We ran PBEsol on ordered Sc0.75Ga0.25N (P4/mmm, No. 123) and found that its density is 4.993 g/cm³, its mean distance to the nearest neighbour is 2.170 Å, its lattice constant a is 3.135 Å, its lattice constant c is 8.817 Å and its mean distance from the Ga site to its 6 nearest neighbours is 2.198 Å.